{"formula": "In₄PAs₃", "sg": "Pm", "case": "substitutional Se impurity at the P site (SeP), 1 of 4 replaced", "xc": "HSE06", "computed widest gap near the Fermi level [eV]": 0.457, "computed gap between filled and empty levels [eV]": 0.000}
{"formula": "CaF2", "sg": "Fm-3m", "case": "Cu substituting for Ca, 1 in 8", "xc": "r²SCAN+D3(BJ)-ATM", "remark": "doubtful", "computed widest gap near the Fermi level [eV]": 4.095, "expt.": "undoped CaF2 (Fm-3m): band gap 12.2 eV"}
{"formula": "Cs₃As₂Cl₉", "sg": "P3̄m1", "case": "neutral Cs monovacancy (VCs) (site 2 of 2), calculated in a cell of 28 atoms", "xc": "r²SCAN", "computed widest gap near the Fermi level [eV]": 2.793, "computed gap between filled and empty levels [eV]": 0.000}
{"formula": "orthorhombic ZnSiN₂", "sg": "Pna2₁", "case": "substitutional Sb impurity at the Si site (SbSi), 1 of 8 replaced", "xc": "HSE06", "computed widest gap near the Fermi level [eV]": 2.481, "computed gap between filled and empty levels [eV]": 0.865, "net spin moment of the cell [μB]": 1, "largest spin moment on one atom [μB]": 0.193}
{"formula": "HfTiGe₂O₈", "sg": "Cm", "case": "neutral native Ge interstitial (Geᵢ), calculated in a cell of 36 atoms", "xc": "HSE06", "computed widest gap near the Fermi level [eV]": 2.234, "computed gap between filled and empty levels [eV]": 2.234, "net spin moment of the cell [μB]": 2, "largest spin moment on one atom [μB]": 0.727}
{"formula": "BaScCuTe3", "sg": "P21/m", "case": "Br substituting for Te (next to 3 Sc), 1 in 18", "xc": "HSE06", "computed widest gap near the Fermi level [eV]": 0.822, "computed gap between filled and empty levels [eV]": 0.000}
{"formula": "InAlPAs", "sg": "I2₁2₁2₁", "xc": "PBEsol", "computed widest gap near the Fermi level [eV]": 1.205, "computed gap between filled and empty levels [eV]": 1.205}
{"formula": "Zn2In3AlO8", "sg": "R-3m", "case": "Sn substituting for In, 1 in 6", "xc": "HSE06", "computed widest gap near the Fermi level [eV]": 2.727, "computed gap between filled and empty levels [eV]": 0.000}
{"formula": "CaBi₂O₄", "sg": "C2/m", "case": "substitutional Sb impurity at the Bi site (SbBi), 1 of 8 replaced", "xc": "PBEsol", "computed widest gap near the Fermi level [eV]": 1.640, "computed gap between filled and empty levels [eV]": 1.640}
{"formula": "Cd₂Ge₂PAs₃", "sg": "C2", "case": "substitutional Sb impurity at the As site (SbAs) (site 1 of 2), 1 of 12 replaced", "xc": "HSE06", "computed widest gap near the Fermi level [eV]": 0.705, "computed gap between filled and empty levels [eV]": 0.705}
{"formula": "InTaO₄", "sg": "Pnc2", "case": "neutral native O interstitial (Oᵢ), calculated in a cell of 24 atoms", "xc": "RS-DDH", "computed widest gap near the Fermi level [eV]": 5.327, "computed gap between filled and empty levels [eV]": 5.327}
{"formula": "MoTlOI₄", "sg": "P1", "xc": "HISS", "remark": "not the ground state; doubtful", "computed widest gap near the Fermi level [eV]": 1.332, "computed gap between filled and empty levels [eV]": 1.332}